Crystal & System & Theory & Remark & Activation barrier (from the adsorbed state) [eV] & Transition-state energy (relative to the separated reactants) [eV] & Reverse barrier (from the adsorbed products) [eV] \\
\hline
α-cristobalite SiO$_2$(101) surface with 4.9 single silanol groups/nm² & reaction O-H* + POCl3 → O-POCl2* + HCl (first ligand exchange), simulation box cross-sectional area: 1.63 nm2 & HSE06-D3(BJ)//r²SCAN+rVV10 with a ωB97M-V cluster correction & r2SCAN+rVV10 missed its lab check on barriers & 1.66 & 0.92 & 2.34 \\